Simulation summary

| Formula | Space group | System | Method | Workfunction [eV] |
|---|---|---|---|---|
| hexagonal Ti2CoAl3 (11-20) | No. 194 | - | DFT (r2SCAN) | 4.15 |
| orthorhombic Ca2Cu2Zn (211) | No. 71 | - | DFT (PBEsol) | 3.13 |
| tetragonal VFeRuAl (103) | No. 129 | - | DFT (r2SCAN) | 4.30 |
| monoclinic Ti8O2N3 (110) | No. 12 | - | DFT (r2SCAN) | 3.57 |
| tetragonal V4Mo3Tc (114) | No. 139 | - | DFT (r2SCAN) | 4.63 |
| hexagonal HfWC2 (11-28) | No. 194 | - | DFT (r2SCAN) | 3.75 |
| hexagonal KGd2H2S2 (0001) | No. 194 | - | DFT (r2SCAN) | 1.74 |
| D022 NbPd3 (112) | - | - | DFT (r2SCAN) | 4.83 |
| tetragonal Nb2WB2 (100) | No. 127 | - | DFT (r2SCAN) | 4.06 |
| ScCoGa | Pnma | (110) surface | DFT (r2SCAN) | 3.89 |
| tetragonal PaPt5Si (111) | No. 123 | - | DFT (r2SCAN) | 4.40 |
| trigonal Ti2GeTe2 (0001) | No. 165 | - | r²SCAN+D4 | 5.07 |
| trigonal Li9Ir8Al19 (11-24) | No. 162 | - | DFT (r2SCAN) | 4.08 |
| orthorhombic LaGaN (111) | No. 63 | - | r²SCAN+rVV10 | 2.90 |
| monoclinic Pr3Tm2Ru2 (510) | No. 15 | - | DFT (r2SCAN) | 3.11 |
| tetragonal TiNi15Si4 (113) | No. 123 | treated as non-magnetic | DFT (r2SCAN) | 4.82 |
| orthorhombic WP (210) | - | - | DFT (r2SCAN) | 4.52 |
| monoclinic Ni4Pt5 (11-3) | No. 12 | - | DFT (r2SCAN) | 5.17 |
| orthorhombic Sr4NiOsO8 (100) | No. 65 | - | DFT (r2SCAN) | 4.08 |
| tetragonal NiCu2Be2 (105) | No. 139 | treated as non-magnetic | DFT (r2SCAN) | 5.07 |
| TlSnNb2S4 | Pmm2 | (010) surface | r²SCAN+rVV10 | 2.99 |
| Bi2Pd5Te6Br2 | P-3m1 | (0001) surface | r²SCAN+rVV10 | 5.19 |
| tetragonal ZrTa2N (001) | No. 129 | - | DFT (r2SCAN) | 2.89 |
| Ta2PtSe7 | C2/m | (100) surface | r²SCAN+rVV10 | 5.22 |
| orthorhombic Zr3Ru2OsB3 (201) | No. 51 | - | DFT (r2SCAN) | 4.18 |
| hexagonal ScRe3Al8 (20-21) | No. 191 | - | DFT (r2SCAN) | 4.10 |
| hexagonal BaPt (11-24) | No. 194 | - | r²SCAN+rVV10 | 2.54 |
| Nb4SiC3 | P63/mmc | (10-12) surface | DFT (r2SCAN) | 3.60 |
| orthorhombic Zr5In7Al5Sn3 (010) | No. 22 | - | DFT (LDA) | 4.27 |
| Mg3Cu2 | P4132 | (310) surface | DFT (LDA) | 3.89 |
| rhombohedral Th2NS (10-14) | No. 166 | - | DFT (r2SCAN) | 2.02 |
| monoclinic ThFeGe2 (001) | No. 11 | - | DFT (r2SCAN) | 4.47 |